AlMn3Zn2 (No. 164) (species: Rh) was studied in r2SCAN, where its energy given off on taking up solid Rh equals 1.7 eV per Rh atom and its first-stage gravimetric Rh uptake capacity equals 21.3 %.